{"compound": "NbSi₂", "space_group": "P6₂22", "system": "Sc-for-Si substitution (Sc_Si), element-rich limits at μi = μi(pure element) or where a vacancy formation energy reaches zero, other compounds neglected", "method": "RPBE on r2SCAN geometries", "remark": "not checked against measurements", "solution energy of Sc under Nb-rich conditions, relative to bulk Sc [eV]": 0.53, "solution energy of Sc under Si-rich conditions, relative to bulk Sc [eV]": 1.32}
{"compound": "AuAl₂", "space_group": "Fm3̄m", "system": "La-for-Al substitution (La_Al)", "method": "r²SCAN", "remark": "not checked against measurements", "dissolution energy of La with elemental bulk La and Al as reference states [eV]": 1.81}
{"compound": "SnO₂ with an amorphous structure", "system": "one Kr atom, energetically preferred site in one glass model, centered 2.69 Å from the nearest atom of the unperturbed network, closest approach Kr–O at 2.83 Å", "method": "r2SCAN on r2SCAN+rVV10 geometries", "remark": "not checked against measurements; a learned potential made the glass", "binding energy of the dissolved species in the host (free gas as zero, negative if bound) [eV]": 0.70}
{"compound": "Ti₃SiC₂", "space_group": "P6₃/mmc", "system": "Hf-for-Ti substitution (Hf_Ti), lowest-energy inequivalent site", "method": "RPBE on r2SCAN geometries", "remark": "not checked against measurements", "dissolution energy of Hf with elemental bulk Hf and Ti as reference states [eV]": 0.23}
{"compound": "V2N", "space_group": "P-31m", "system": "C trapped at a vacancy of N, the lowest of the inequivalent N sites, C next to 6 V, including the vacancy's formation, C taken from diamond, removed N referred to the pure element", "method": "r2SCAN+rVV10 on rescaled r2SCAN geometries", "remark": "not checked against measurements", "heat of solution without zero-point correction [eV]": 1.46}
{"compound": "Ti₅Si₃", "space_group": "P6₃/mcm", "system": "bound S–vacancy pair, with the vacancy on the Si site,, S coordinated by 9 Ti and 2 Si, vacancy formation energy included, S from H₂S releasing H₂, removed Si referenced to elemental Si", "method": "PBEsol on rescaled r2SCAN geometries", "remark": "not checked against measurements", "heat of solution without zero-point correction [eV]": -0.70, "energy of solution corrected for zero-point vibrations using r2SCAN frequencies [eV]": -0.79}
{"compound": "WSi₂", "space_group": "I4/mmm", "system": "bound He–vacancy pair, with the vacancy on the W site,, 10 Si and 4 W around He, counting the energy to form the vacancy, He dissolved from its own gas, removed W placed in a pure W reservoir", "method": "r2SCAN+rVV10 on rescaled r2SCAN geometries", "remark": "not checked against measurements; vacancy energies converge slowly with the cell's size in this crystal", "heat of solution without zero-point correction [eV]": 4.63, "energy of solution corrected for zero-point vibrations using r2SCAN frequencies [eV]": 4.74}
{"compound": "Ni2Al3", "space_group": "P-3m1", "system": "Ta on Ni's site", "method": "PBEsol on r2SCAN geometries", "remark": "not checked against measurements; may not be converged with the cell's size", "dissolution energy of Ta with elemental bulk Ta and Ni as reference states [eV]": 4.03}
{"compound": "GeS₂ with an amorphous structure", "system": "one CO2 molecule, energetically preferred site in one glass model, centered 1.25 Å from the nearest atom of the unperturbed network, closest approach O–S at 3.12 Å", "method": "r2SCAN on r2SCAN+rVV10 geometries", "remark": "not checked against measurements; a learned potential made the glass; a structure isn't fully relaxed", "binding energy of the dissolved species in the host (free gas as zero, negative if bound) [eV]": -0.03}
{"compound": "PtAl₂", "space_group": "Fm3̄m", "system": "bound Br–vacancy pair, with the vacancy on the Pt site,, Br adjacent to 8 Al, relative to the defect-free crystal and gas-phase Br₂, pure Pt as reservoir for the removed Pt", "method": "r2SCAN+rVV10 on rescaled r2SCAN geometries", "remark": "not checked against measurements", "heat of solution without zero-point correction [eV]": 2.39, "energy of solution corrected for zero-point vibrations using r2SCAN frequencies [eV]": 2.39}
{"compound": "RuTi", "space_group": "Pm3̄m", "system": "La-for-Ti substitution (La_Ti)", "method": "optB86b-vdW on r2SCAN geometries", "remark": "not checked against measurements", "dissolution energy of La with elemental bulk La and Ti as reference states [eV]": 3.54}
{"compound": "IrSi", "space_group": "Pnma", "system": "Hf-for-Ir substitution (Hf_Ir), element-rich limits at μi = μi(pure element) or where a vacancy formation energy reaches zero, other compounds neglected", "method": "RPBE on r2SCAN geometries", "remark": "not checked against measurements", "solution energy of Hf under Ir-rich conditions, relative to bulk Hf [eV]": 0.33, "solution energy of Hf under Si-rich conditions, relative to bulk Hf [eV]": -1.00}
{"compound": "TaN", "space_group": "P6̄2m", "system": "Pd interstitial defect (Pdᵢ)", "method": "RPBE on r2SCAN geometries", "remark": "not checked against measurements; may not be converged with the cell's size; it pushes an atom of N off its site", "solution energy of Pd relative to bulk Pd [eV]": 7.35}
{"compound": "interstitial Au in amorphous SiO₂", "system": "total charge +2, EF halfway between the band edges, sample mean over cells with the metal at each cell's lowest-energy site", "method": "PBEsol on r2SCAN geometries", "remark": "not checked against measurements; a learned potential made the glass", "solution energy relative to bulk Au [eV]": 6.79, "solution energy with a gas-phase Au atom as reference [eV]": 3.06}
{"compound": "WC", "space_group": "P6̄m2", "system": "Sn-for-C substitution (Sn_C), element-rich limits at μi = μi(pure element) or where a vacancy formation energy reaches zero, other compounds neglected", "method": "r²SCAN", "remark": "not checked against measurements", "solution energy of Sn under W-rich conditions, relative to bulk Sn [eV]": 9.51, "solution energy of Sn under C-rich conditions, relative to bulk Sn [eV]": 9.97}
{"compound": "an extra Y atom in amorphous SiOCN with 11% H", "system": "charge +3, Fermi level at mid-gap, mean over cells' lowest sites", "method": "r²SCAN", "remark": "not checked against measurements; the glass is a bond-switching model; the glass settled further in some cells", "solution energy relative to bulk Y [eV]": 1.44, "solution energy with a gas-phase Y atom as reference [eV]": -2.67}
{"compound": "interstitial Rh atom in a-SiO₂ with an OH:Si ratio of 1:6", "system": "total charge +1, EF halfway between the band edges, sample mean over cells with the metal at each cell's lowest-energy site", "method": "PBEsol on r2SCAN geometries", "remark": "not checked against measurements; the glass is a bond-switching model", "solution energy relative to bulk Rh [eV]": 4.31, "solution energy with a gas-phase Rh atom as reference [eV]": -2.36}
{"compound": "RhSi", "space_group": "Pnma", "system": "P trapped at a vacancy of Si, P next to 6 Rh and 2 Si, including the vacancy's formation, P taken from P2 gas, removed Si referred to the pure element", "method": "RPBE on rescaled r2SCAN geometries", "remark": "not checked against measurements", "heat of solution without zero-point correction [eV]": -0.39, "energy of solution corrected for zero-point vibrations using r2SCAN frequencies [eV]": -0.36}
{"compound": "MoN", "space_group": "Pnma", "system": "vanadium-for-Mo substitution", "method": "RPBE on r2SCAN geometries", "remark": "not checked against measurements; the perfect host can distort, which makes this less sure", "dissolution energy of V with elemental bulk V and Mo as reference states [eV]": -1.25}
{"compound": "an extra Nb atom in amorphous Ir45Ta55", "system": "relaxed from the largest voids, mean over sites", "method": "PBEsol on r2SCAN geometries", "remark": "not checked against measurements; a learned potential made the glass", "solution energy relative to bulk Nb [eV]": 0.20, "solution energy at the saddle point of the lowest-barrier hop, relative to bulk Nb [eV]": 2.15}
{"compound": "interstitial Mn in amorphous HfSiO₄", "system": "total charge +2, EF halfway between the band edges, sample mean over cells with the metal at each cell's lowest-energy site", "method": "PBEsol on r2SCAN geometries", "remark": "not checked against measurements; a learned potential made the glass", "solution energy relative to bulk Mn [eV]": 0.33, "solution energy with a gas-phase Mn atom as reference [eV]": -4.22}
{"compound": "MoSi₂", "space_group": "I4/mmm", "system": "Sc-for-Si substitution (Sc_Si), element-rich limits at μi = μi(pure element) or where a vacancy formation energy reaches zero, other compounds neglected", "method": "RPBE on r2SCAN geometries", "remark": "not checked against measurements; may not be converged with the cell's size", "solution energy of Sc under Mo-rich conditions, relative to bulk Sc [eV]": 0.46, "solution energy of Sc under Si-rich conditions, relative to bulk Sc [eV]": 1.15}
{"compound": "NiSi", "space_group": "Pnma", "system": "Sc-for-Ni substitution (Sc_Ni), element-rich limits at μi = μi(pure element) or where a vacancy formation energy reaches zero, other compounds neglected", "method": "PBEsol on r2SCAN geometries", "remark": "not checked against measurements", "solution energy of Sc under Ni-rich conditions, relative to bulk Sc [eV]": 2.16, "solution energy of Sc under Si-rich conditions, relative to bulk Sc [eV]": 0.98}
{"compound": "an extra Cd atom in porous organosilicate glass (SiCOH) with two methyl groups to three Si", "system": "charge +1, Fermi level at mid-gap, mean over cells' lowest sites", "method": "r²SCAN", "remark": "not checked against measurements; the glass is a bond-switching model", "solution energy relative to bulk Cd [eV]": 2.19, "solution energy with a gas-phase Cd atom as reference [eV]": 1.12}